1. monoclinic Pb₃Cs₄GeSb₄ (Cm): BEEF-vdW (remark: doubtful: it includes the strain energy of another functional's geometry) energy of mixing from CsGeSb and CsPbSb in the P63mc structure 12.45 meV/atom
2. monoclinic PbCs₄Ge₃Sb₄ (Cm): DFT-HSE06 energy of mixing from CsGeSb and CsPbSb in the P63mc structure 15.33 meV/atom